When Cu on In's site in bixbyite In2O3 (space group Ia-3) (charge -1, spin 1/2, on the In site with 6 O at a mean 2.19 Å, about C2 symmetry, nucleus: In with 6 O at 2.11 to 2.22 Å, 3.4 Å from the atom with the most spin, mean of 2 alike) is calculated with DD-PBE0 on HSE06 geometries (remark: the isotropic part lacks core polarization), the ¹¹⁵In isotropic hyperfine constant is -10.4 MHz and the axial component of the ¹¹⁵In hyperfine tensor, (A∥ − a_iso)/2 is 0.32 MHz.